DFT results

amorphous InGaZnO4 (cooled at 270 K/ps), O atom (bonded to 1 In, 2 Ga and 1 Zn; to 1 In and 2 Ga without the defect; 2.51 Å from the defect) at interstitial H (charge -1; as H on metal; nearest metals Ga at 1.6 Å, Ga at 2.2 Å, In at 2.2 Å, Ga at 2.8 Å and Zn at 3.0 Å) / LAK on r²SCAN geometries (remark: such values missed their lab check; a learned potential made the glass; usually not the lowest form at this charge) / ¹⁷O quadrupole coupling C_Q (eQV_zz/h): -2.25 MHz